Calculated properties

* aqueous conversion of [Hf(HPO4)(OH)(H2O)4]⁺ (pentagonal bipyramidal, singlet, ligand bound by 2 phosphoryl O, protonated at phosphoryl O) to [Hf(H2PO4)(OH)2(H2O)5]⁺ (dodecahedral, singlet, ligand bound by 1 phosphoryl O, protonated at phosphoryl O ×2), balanced by liquid water; ligand, in any protonation state: phosphate: ωB97M-V/SMD//B3LYP-D4 with 12 explicit outer waters and a learned potential's vibrations (remark: not checked against measurements; unsure by about 10 kJ/mol) standard Gibbs energy change at 25 °C 43.0 kJ/mol
* gaseous Pt(OH)2F4: PBE0-D3(BJ)//ωB97X-D3(BJ) (remark: the singlet is spin-contaminated, so the true gap may be twice this; strong spin-orbit coupling is left out) energy of the singlet relative to the triplet 9.0 kJ/mol